Calculations on SnGeSe4 [P-42c] with r2SCAN+rVV10 yield a distance to the next valence band of 0.27 eV. Calculations on K3BeCl5 [I4/mcm] with r2SCAN+rVV10 yield a distance to the next valence band of 0.05 eV. With r2SCAN+rVV10, we obtain for C4H22Cl3NdO10 [P-1] a distance to the next valence band of 0.11 eV. Calculations on Ca2PbSe3 [Immm] with r2SCAN+rVV10 yield a distance to the next valence band of 0.90 eV. Calculations on CsLiSO4 [P21/c] with r2SCAN yield a distance to the next valence band of 0.00 eV. Calculations on Y4Ti3SnO14 [R-3m] with r2SCAN yield a distance to the next valence band of 0.00 eV. With r2SCAN+rVV10, we obtain for CsAgGa2Br8 [P-3] a distance to the next valence band of 0.00 eV. With r2SCAN+rVV10, we obtain for PtIrI6Br [P312] a distance to the next valence band of 0.50 eV. With r2SCAN, we obtain for TiTcIrSn [F-43m] a distance to the next valence band of 0.00 eV. With r2SCAN, we obtain for TiV2O7 [Pa-3] a distance to the next valence band of 0.00 eV. With r2SCAN+rVV10, we obtain for K2CeI2Cl4 [C2/m] a distance to the next valence band of 0.01 eV. With r2SCAN, we obtain for HoCrO4Br [C2/m] a distance to the next valence band of 0.74 eV. Calculations on Sr2Zn2As3 [C2/m] with r2SCAN yield a distance to the next valence band of 0.42 eV. With r2SCAN+rVV10, we obtain for CsNaThCl6 [P-31c] a distance to the next valence band of 0.00 eV. With r2SCAN+rVV10, we obtain for C9H18CoN3OS2 [P-1] a distance to the next valence band of 0.02 eV. With r2SCAN, we obtain for AcNbO4 [I41/a] a distance to the next valence band of 0.00 eV. With r2SCAN, we obtain for CaSnO3 [I4/mcm] a distance to the next valence band of 0.00 eV. Calculations on LiMg2TcN4 [Pmn21] with r2SCAN yield a distance to the next valence band of 0.00 eV. With r2SCAN+rVV10, we obtain for FrTl3Cl4 [Cmmm] a distance to the next valence band of 0.26 eV. Calculations on Fr2PBr5 [I4mm] with r2SCAN+rVV10 yield a distance to the next valence band of 0.83 eV. With r2SCAN+rVV10, we obtain for Ca2P2S6 [R-3] a distance to the next valence band of 0.10 eV. With r2SCAN, we obtain for TbNbO4 [C2/c] a distance to the next valence band of 0.10 eV. With r2SCAN, we obtain for ZnSnF4 [C2/c] a distance to the next valence band of 0.84 eV. Calculations on C6H6O7 [P212121] with r2SCAN+rVV10 yield a distance to the next valence band of 0.00 eV.